Formula & Space group & Case & Functional & ΔE vs. competing-phase mixture (BEEF-vdW) [meV atom⁻¹] \\
\hline
Ti4Co2O & Fd-3m & compare: mixture & BEEF-vdW against the same mixture relaxed again & -26 \\